- Mo3B4 (space group Immm): r2SCAN with the coupling to phonons linear specific heat coefficient γ_el (r2SCAN, incl. any SOC correction) 13.14 mJ/(mol K²)
- Rh2In5 (space group P6_3/mmc, #194), (0001)-oriented surface: r2SCAN+rVV10 WF 3.83 eV
- La2Ni5B4 (space group C2/m, #12): r²SCAN magnetic moment per atom 0.00 μ_B/atom
- Mg4Te3S (space group Pmm2): a fit to the RPA's screening (on r2SCAN's bands) inverse screening length μ 1.11 Å⁻¹